| compound | space group | theory | result |
|---|---|---|---|
| EuCd2I6 | R-3m | r²SCAN+rVV10 | local magnetic moment on Eu 6.91 μ_B |
| hexagonal Rb₂Mo₃As₃ | #187 | r²SCAN+rVV10 | imaginary part of the interband dielectric function at 3 eV 8.6; imaginary part of the interband dielectric function at 5 eV 9.2 |
| orthorhombic Ba₃Pd₃Sn | #63 | DFT-r2SCAN | first-neighbor distance r(Pd–Sn) 2.77 Å; Pd–Pd nearest-neighbor distance 2.83 Å; first-neighbor distance r(Ba–Pd) 3.20 Å |
| monoclinic BaInNbO₅ | #15 | DFT-r2SCAN | average volume per atom 15.7 A^3/atom |